{"compound": "rhombohedral Sb2TeSe2(0001) grown on rhombohedral Al2O3(0001)", "method": "r2SCAN+rVV10", "interface separation energy [J m-2]": 0.418, "minimum atom–atom distance between film and substrate [angstrom]": 3.01, "interface dipole [eV]": -0.882}
{"compound": "trigonal La2O2S(0001) grown on hexagonal WS2(0001)", "method": "r2SCAN+rVV10", "interface separation energy [J m-2]": 0.395, "minimum atom–atom distance between film and substrate [angstrom]": 3.00, "interface dipole [eV]": -0.191}
{"compound": "tetragonal CuAl2(110) grown on rhombohedral Ga2O3(0001)", "method": "r2SCAN+rVV10", "remark": "this method failed a lab check: work of separation", "interface separation energy [J m-2]": 2.23}
{"compound": "hexagonal WC(10-10) grown on tetragonal AlGaAs2(001) [zincblende (100)]", "method": "r2SCAN+rVV10", "remark": "this method failed a lab check: work of separation", "interface separation energy [J m-2]": 1.37}
{"compound": "trigonal La2O2S(01-11) grown on rhombohedral RbHoSe2(10-14), lattice match 3", "method": "r2SCAN+rVV10", "interface separation energy [J m-2]": 0.604, "minimum atom–atom distance between film and substrate [angstrom]": 2.18, "interface dipole [eV]": -0.388}
{"compound": "P4/nmm BaHI(001) on C2/c Ta2O5(110)", "method": "r2SCAN+rVV10", "interface separation energy [J m-2]": 0.317, "minimum atom–atom distance between film and substrate [angstrom]": 2.99, "interface dipole [eV]": -0.744}
{"compound": "hexagonal Re(0001) grown on tetragonal LiOH(001)", "method": "r2SCAN+rVV10", "remark": "this method failed a lab check: work of separation", "interface separation energy [J m-2]": 0.460}
{"compound": "monoclinic Sr2B2O5(001) grown on orthorhombic Bi2MoO6(100)", "method": "r2SCAN+rVV10", "interface separation energy [J m-2]": 0.956, "minimum atom–atom distance between film and substrate [angstrom]": 2.18, "interface dipole [eV]": -1.98}
{"compound": "rhombohedral NaN3(01-12) grown on orthorhombic FeSe2(001)", "method": "r2SCAN+rVV10", "interface separation energy [J m-2]": 0.590, "minimum atom–atom distance between film and substrate [angstrom]": 1.98, "interface dipole [eV]": -2.19}
{"compound": "Ta(110) bonded to MgF2(100)", "method": "r2SCAN+rVV10", "remark": "this method failed a lab check: a work of adhesion's change between two substrates", "work of interfacial separation per unit area [J m-2]": 0.720, "work of adhesion W_ad (at most 2γ_metal) [J m-2]": 0.716, "wetting angle θ [deg]": 139}
{"compound": "P-3m1 BaMg2P2(0001) on F-43m GaP(111)B, fit 2", "method": "r2SCAN+rVV10", "interface separation energy [J m-2]": 1.37, "minimum atom–atom distance between film and substrate [angstrom]": 2.50, "interface dipole [eV]": -1.76}
{"compound": "monoclinic Y2Si2O7(010) grown on tetragonal CuInSe2(110)", "method": "r2SCAN+rVV10", "interface separation energy [J m-2]": 0.696, "minimum atom–atom distance between film and substrate [angstrom]": 2.15, "interface dipole [eV]": -1.64}
{"compound": "Fm-3m ThN(110) on Fddd BaAu2P4(001)", "method": "r2SCAN+rVV10", "remark": "this method failed a lab check: work of separation", "interface separation energy [J m-2]": 2.38}
{"compound": "orthorhombic YF3(010) grown on rhombohedral GeTe(11-20)", "method": "r2SCAN+rVV10", "interface separation energy [J m-2]": 0.230, "minimum atom–atom distance between film and substrate [angstrom]": 2.95, "interface dipole [eV]": 0.0544}
{"compound": "hexagonal Zn(0001) grown on monoclinic La2Si2O7(001)", "method": "r2SCAN+rVV10", "remark": "this method failed a lab check: work of separation", "interface separation energy [J m-2]": 0.661}
{"compound": "P-3m1 MgCl2(0001) on R-3m Ba3Nb2O8(0001)", "method": "r2SCAN+rVV10", "interface separation energy [J m-2]": 0.240, "minimum atom–atom distance between film and substrate [angstrom]": 3.54, "interface dipole [eV]": 0.188}
{"compound": "hexagonal ThNi2(0001) grown on trigonal SrMg2N2(0001)", "method": "r2SCAN+rVV10", "remark": "this method failed a lab check: work of separation", "interface separation energy [J m-2]": 2.03}
{"compound": "rhombohedral Sb(0001) grown on W(111) [Im-3m], lattice match 2", "method": "r2SCAN+rVV10", "interface separation energy [J m-2]": 2.92, "minimum atom–atom distance between film and substrate [angstrom]": 2.78, "work function difference (film minus the substrate) [eV]": 0.302}
{"compound": "cubic TbMg(110) grown on orthorhombic GeSe(001)", "method": "r2SCAN+rVV10", "remark": "this method failed a lab check: work of separation", "interface separation energy [J m-2]": 2.55}
{"compound": "Fd-3m MgAl2O4(110) on Pnma Sb2S3(100)", "method": "r2SCAN+rVV10", "interface separation energy [J m-2]": 0.661, "minimum atom–atom distance between film and substrate [angstrom]": 2.01, "interface dipole [eV]": 0.288}
{"compound": "hexagonal LiPd(0001) grown on trigonal GaPO4(10-12)", "method": "r2SCAN+rVV10", "remark": "this method failed a lab check: work of separation", "interface separation energy [J m-2]": 2.83}
{"compound": "tetragonal CaHI(001) grown on cubic Si(100)", "method": "r2SCAN+rVV10", "interface separation energy [J m-2]": 0.321, "minimum atom–atom distance between film and substrate [angstrom]": 3.74, "interface dipole [eV]": -0.416}
{"compound": "tetragonal AlInP2(100) [zincblende (110)] grown on rhombohedral RbTmS2(0001), lattice match 3", "method": "r2SCAN+rVV10", "interface separation energy [J m-2]": 0.246, "minimum atom–atom distance between film and substrate [angstrom]": 3.39, "interface dipole [eV]": 2.66}
{"compound": "tetragonal Ba2OTe(001) grown on cubic HoN(100), lattice match 2", "method": "r2SCAN+rVV10", "interface separation energy [J m-2]": 0.465, "minimum atom–atom distance between film and substrate [angstrom]": 3.17, "interface dipole [eV]": -0.245}
{"compound": "cubic KCl(100) grown on tetragonal YPO4(110), lattice match 2", "method": "r2SCAN+rVV10", "interface separation energy [J m-2]": 0.394, "minimum atom–atom distance between film and substrate [angstrom]": 2.54, "interface dipole [eV]": -1.59}
{"compound": "cubic HfRu(111) grown on hexagonal TlInS2(0001)", "method": "r2SCAN+rVV10", "remark": "this method failed a lab check: work of separation", "interface separation energy [J m-2]": 1.44}
{"compound": "tetragonal CoPt(100) grown on cubic InSb(110)", "method": "r2SCAN+rVV10", "remark": "this method failed a lab check: work of separation", "interface separation energy [J m-2]": 2.69}
{"compound": "cubic PbTe(111) grown on rhombohedral Al2O3(01-12), lattice match 2", "method": "r2SCAN+rVV10", "interface separation energy [J m-2]": 0.433, "minimum atom–atom distance between film and substrate [angstrom]": 2.54, "interface dipole [eV]": -0.266}
{"compound": "cubic LiBr(110) grown on HfO2(010) [Pbca]", "method": "r2SCAN+rVV10", "interface separation energy [J m-2]": 1.35, "minimum atom–atom distance between film and substrate [angstrom]": 1.84, "interface dipole [eV]": 0.322}
{"compound": "cubic TbTe(100) grown on hexagonal V2AlC(10-10)", "method": "r2SCAN+rVV10", "interface separation energy [J m-2]": 1.22, "minimum atom–atom distance between film and substrate [angstrom]": 2.43, "work function difference (film minus the substrate) [eV]": -1.01}
{"compound": "Fm-3m MgO(100) on C2/m BiSe2(100)", "method": "r2SCAN+rVV10", "interface separation energy [J m-2]": 0.406, "minimum atom–atom distance between film and substrate [angstrom]": 2.61, "interface dipole [eV]": -0.796}
{"compound": "hexagonal WS2(0001) grown on cubic GaSb(110), lattice match 3", "method": "r2SCAN+rVV10", "interface separation energy [J m-2]": 0.221, "minimum atom–atom distance between film and substrate [angstrom]": 3.35, "interface dipole [eV]": 0.127}